DFT results

formula	space group	case	measured	method	remark	result
hexagonal elemental thallium (Tl)	#194	+0.5% equibiaxial strain in (0001)	unstrained Tl (P63/mmc): density = 11.84 g/cm³ (initial density of shock samples); unstrained Tl (hcp, P63/mmc): a = 3.46, c = 5.52 Å (298 K)	GGA-PBE	doubtful: the k-mesh, or the interpolation on it, may be too coarse	length of lattice vector c 5.541 Å; ρ<sub>calc</sub> 10.70 g/cm3; average nearest-neighbor distance 3.476 Å; distance from thallium to the closest atom in its first coordination shell 3.476 Å; (0001) out-of-plane strain -0.302 %
orthorhombic Pb<sub>2</sub>TiSnO<sub>6</sub>	#25	-	-	vdW-DF-cx	doubtful: it includes the strain energy of another functional's geometry	ΔE<sub>f</sub> -2.10 eV per atom